HSE06 on r²SCAN geometries predicts that an O atom (neighbours Ga at 1.86 Å (which has 4 O), In at 2.14 Å (6 O), In at 2.19 Å (6 O), In at 2.39 Å (4 O); 3.27 Å from the defect) at an O vacancy holding one H (charge -1; as H on metal; the missing O was bonded to 2 In and 2 Zn; nearest metals Zn at 2.0 Å, In at 2.3 Å, In at 2.4 Å, Ga at 2.5 Å and Zn at 2.6 Å) in a-In–Ga–Zn–O with cation ratio In:Ga:Zn = 3:1:1 (remark: such values missed their lab check; a learned potential made the glass; it may ionize in a larger cell; metals trap two of the electrons, and in HSE06 such forms are almost never as stable as charge +1) has a ¹⁷O quadrupole coupling C_Q (eQV_zz/h) of 2.96 MHz and an EFG asymmetry parameter η of 0.75. r²SCAN with semicore states gives an O atom (bonded to 3 In at 2.05 to 2.15 Å) in a-In–Ga–Zn–O with cation ratio In:Ga:Zn = 10:1:1 (undefected host, quenched structure no. 2) (remark: such values missed their lab check; a learned potential made the glass) a ¹⁷O quadrupole coupling C_Q (eQV_zz/h) of 4.83 MHz. transition-state theory on optB88-vdW//r²SCAN+rVV10 predicts that HfCl4 adsorbed on a full inhibitor layer of (dimethylamino)trimethylsilane (bound by SiMe3(NMe2) + H* → SiC3H9* + C2H7N; 2.7 per nm²) on amorphous MoO3 with 4.1 OH per nm² (a model of molybdenum's native oxide) (1.46 nm² cell, gas at 10 Pa) (remark: not checked against measurements; one patch of a glass that a learned potential made; with estimated vibrations) has a lg θ<sub>eq</sub> for molecular adsorption at 250 °C, with no reactions considered of -3.7. ωB97X-D3(BJ) predicts that gaseous In(SiMe3)Cl2 (name: dichloro(trimethylsilyl)indium) has an In–Si distance of 2.536 Å, an indium–chlorine distance (centre to ligand) of 2.331 Å, a θ_Cl-In-Cl of 108 degrees, a smallest Cl–In–Si bond angle of 125 degrees and a θ<sub>max</sub>(Cl–In–Si) of 127 degrees. ωB97M-V/SMD//B3LYP-D4 gives the aqueous cleavage of the Si-Ge bond of SiH(GeH3)2-GeH3 (a cluster model of SiGe) by HF (3 further explicit waters, etchant at 1 mol/L, associative path) (remark: this method missed its lab check) an E<sub>elec</sub>(PC) rel. to isolated reactants of -69.6 kJ/mol. PBEsol ΔSCF on r²SCAN+rVV10 geometries predicts that a C atom (in CO; bonded to O, and to Ru of the surface) of reacted Cr(CO)6 (split into C5CrO5 (on Ru) and CO (on Ru)) on Ru(0001), with a quarter layer of O in hcp hollows (2×2) (coverage 0.99 per nm²) (remark: not checked against measurements; other products may be lower) has a binding-energy shift ΔE<sub>b</sub> of the C 1s photoemission peak after adding the work function of the surface without adsorbates, taking C attached to O and Cr in gas-phase Cr(CO)<sub>6</sub> as zero of -2.58 eV. DFT-HSE06 predicts that the O<sub>i</sub>-O<sub>i</sub> complex in 4H-silicon carbide (global-minimum configuration found for each charge state) (remark: not checked against measurements) has a CTL (0/-2) referenced to the valence band edge, cell volume changed hydrostatically by -1.5% of 2.393 eV, a CTL (0/-2) referenced to the valence band edge, cell volume changed hydrostatically by +1.5% of 2.369 eV, a Fermi level above E<sub>V</sub> at which the stable charge state changes between 0 and -2, with -2% biaxial strain in the (001) plane of 2.474 eV, a Fermi level above E<sub>V</sub> at which the stable charge state changes between 0 and -2, with +2% biaxial strain in the (001) plane of 2.110 eV, a (0/-2) charge transition level above the VBM at -1% strain under uniaxial stress along [100], most favorable defect orientation of 2.311 eV and a (0/-2) charge transition level above the VBM at +1% strain under uniaxial stress along [100], most favorable defect orientation of 2.292 eV. ωB97M-V//ωB97X-D3(BJ) predicts that gaseous B(SiH3)Cl (name: chloro(silyl)boron) (remark: not checked against measurements) has an IE_ad of 6.74 eV. ωB97M-V//ωB97X-D3(BJ) gives the gas-phase dissociative electron attachment e⁻ + GaCl3(NHMe2) → GaCl2(NHMe2)⁻ + Cl (remark: not checked against measurements) a thermochemical reaction threshold ΔE(0 K) of 2.20 eV. r²SCAN+rVV10 gives the etch step (*Si)(*SiH)2SiCl + HCl(g) → (*SiH)2SiCl2 + *SiH (HCl breaking the Si-Si back bond) on Si(110) with a single hydrogen atom chemisorbed on each first-layer silicon atom (cell area 1.25 nm²) a Si-Cl distance at the transition state (a bond that the reaction forms) of 2.40 Å, a Si-H distance at the transition state (a bond that the reaction forms) of 2.19 Å, a chlorine–hydrogen separation in the transition state for the bond that breaks of 1.35 Å, a scissile Si–Si bond length in the transition-state geometry of 2.96 Å and a lower bound for the imaginary wavenumber at the transition state of 469 cm-1. PBEsol on r²SCAN+rVV10 geometries gives Mg in place of Zr at the 180° domain wall on (010) in polar orthorhombic (Pca21) ZrO2 (with the tetragonal pattern reversed and the polar layers in register, which is locally Pbca, charge -2, defect at (0, 0, 0) of the non-polar parent's cell, one defect per 54 Å² of wall) (remark: not checked against measurements; uncorrected for its images' field, which can attract the wall) a defect binding energy at the domain wall, where positive values favor binding of 0.039 eV and an abs(E<sub>domain</sub> 1 − E<sub>domain</sub> 2) of the defect of 0.000 eV. DFT-r2SCAN gives an O atom (bonded to 4 In; 3.72 Å from the defect) at an O vacancy holding one H (charge -1; as H on metal; the missing O was bonded to 2 In and 2 Zn; nearest metals Zn at 1.8 Å, Zn at 1.9 Å, In at 2.1 Å, In at 2.5 Å and Zn at 3.6 Å) in amorphous In-Ga-Zn oxide (In:Ga:Zn = 4:2:3) (remark: not checked against measurements; a learned potential made the glass; it may ionize in a larger cell; metals trap two of the electrons, and in HSE06 such forms are almost never as stable as charge +1; without the cell's charged background, about 0.2 eV higher per unit of positive charge; with the core hole its sign may differ) an O 1s BE shift (initial state only) vs. mean O BE of the defect-free film of 0.38 eV and an initial-state ΔBE(O 1s) vs. the same atom without the defect of 0.13 eV. rev-vdW-DF2//r²SCAN+rVV10 gives the reaction O-[C4H12NSi]* + MoO2Cl2 → O-MoOCl2(O[C4H12NSi])* at a full inhibitor layer of bis(dimethylamino)dimethylsilane (bound by SiMe2(NMe2)2 + H* → SiC4H12N* + C2H7N; 2.0 per nm²) on β-Si<sub>3</sub>N<sub>4</sub>(0001) slab carrying 6.0 OH and 6.0 NH surface groups per nm² (surface cell area 1.50 nm²) (remark: not checked against measurements; the slab has a lower form) an adsorbed-product state energy with respect to the isolated reactants of -0.40 eV. transition-state theory on r²SCAN+rVV10 (no better than guessing on published processes) gives the initial uptake of (cyclopentadienyl)trimethoxohafnium with no inhibitor on TiN(111) bearing a full monolayer of O on the next N sites, one third of them capped with H, vs. amorphous SiO<sub>2</sub> at 4.1 OH/nm² (10 Pa precursor partial pressure) (remark: this method missed its lab check on sticking probabilities; first steps on ideal surfaces, not a film's selectivity; one patch of a glass that a learned potential made; the slab has a lower form; this approach missed its lab check on selectivity; uptake on oxidised TiN may be too high) a decades of uptake selectivity, oxidised TiN over SiO<sub>2</sub>, at 150 °C of 0.0, a decades of uptake selectivity, oxidised TiN over SiO<sub>2</sub>, at 250 °C of 0.0 and a decades of uptake selectivity, oxidised TiN over SiO<sub>2</sub>, at 350 °C of 0.6. LC-ωPBE-D3(BJ)/SMD//B3LYP-D4 predicts that Si-N hydrolysis in Si(NHSiH<sub>3</sub>)<sub>2</sub>F-NHSiH<sub>3</sub> (SiN cluster model, aqueous, F⁻-assisted) (1 M etchant, 3 more waters treated explicitly, associative channel) (remark: this method missed its lab check; the change with temperature is unreliable; ωB97M-V's Si-N barriers are far below those from measured etch rates) has a per-bond log10 TST rate (rate in s⁻¹) for 1 M etchant at T = 80 °C of 0.9. DFT-r2SCAN gives a Zn atom (bonded to 4 O; 3.76 Å from the defect) at an O vacancy holding two H (charge +2; as one H on metal and a hydroxyl; the missing O was bonded to 2 Ga and 1 Zn; nearest metals Ga at 1.7 Å, Zn at 1.9 Å, Ga at 2.5 Å, Ga at 3.1 Å and In at 3.5 Å) in a-In–Ga–Zn–O with cation ratio In:Ga:Zn = 1:3:2 (remark: not checked against measurements; a learned potential made the glass; without the cell's charged background, about 0.2 eV higher per unit of positive charge; with the core hole its sign may differ) a Zn 1s BE shift (initial state only) vs. mean Zn BE of the defect-free film of 0.23 eV and an initial-state ΔBE(Zn 1s) vs. the same atom without the defect of -0.11 eV.